cubic AlSb (space group F4̄3m), Au_Al at the Sb core of the 90° Shockley partial dislocation, Burgers vector 1/6⟨112⟩, line along ⟨110⟩, glide plane (111), core structure: glide set, with the double-period reconstruction, one defect per 17.5 Å of line / HSE06 on r2SCAN geometries (remark: the same calculation in r2SCAN missed its lab check in Si; includes the potential of a charged line, which depends on the cell) / binding energy to the dislocation in charge state -2 (positive = attractive) 1.21 eV / binding energy to the dislocation in charge state -1 (positive = attractive) 1.13 eV